Simulation summary

formula	case	theory	remark	γ_surf [J/m2]
(100) surface of rock salt (Fm-3m) AlN	with water at a chemical potential of -1.5 eV from a free molecule's energy at 0 K, lowest termination found	r2SCAN+rVV10	this method missed its lab check	0.93